DFT results

We ran r2SCAN+rVV10 on r2SCAN geometries on one impact of a neutral 25 eV Cl atom on NH<sub>2</sub>- and NH-containing a-Si<sub>3</sub>N<sub>4</sub> in a rearranged atomic configuration (incidence along the surface normal, lateral distance 1.12 Å to the N atom 4.2 Å below the top and 0.41 Å to the Si atom 5.2 Å below the top, slab temperature 0 K, at peak projectile force) (remark: not checked against measurements; one trajectory, not a mean; a learned potential made the glass) and found that its E<sub>pot</sub> − E<sub>pot</sub>(slab at rest, projectile at ∞) is 10.64 eV.

We ran r²SCAN on one impact of a neutral 50 eV Ar atom on clean monoclinic HfO<sub>2</sub>(-111) surface (impact at θ<sub>i</sub> = 75°, aimed 1.67 Å off Hf lying 0.9 Å below the top and 1.94 Å off O lying 0.4 Å below the top, slab held at 0 K, at the moment of strongest force on the projectile) (remark: not checked against measurements; one trajectory, not a mean) and found that its E<sub>pot</sub> − E<sub>pot</sub>(slab at rest, projectile at ∞) is 5.82 eV.

When one impact of a neutral 15 eV Ar atom on H/Si(100)-(2×1) (two H per dimer, one on each atom) (impact along the surface normal, aimed at 0.1 Å from the centre of the broadest gap between the top-lying atoms, b = 1.91 Å relative to Si 1.2 Å below the top and b = 0.15 Å relative to Si 2.5 Å below the top, slab at 0 K, at the peak of the force on the projectile) is calculated with HSE06 on r2SCAN geometries (remark: not checked against measurements; one trajectory, not a mean), the E<sub>pot</sub> − E<sub>pot</sub>(slab at rest, projectile at ∞) is 9.44 eV.